Computed values

elpasolite Cs2NaScBr6 by HSE06 -> calculated energy gap 4.62 eV
Mg4ZnO5 in R-3m by SevenNet-l3i5 (machine-learned potential) -> atomic volume 9.8 Å³ per atom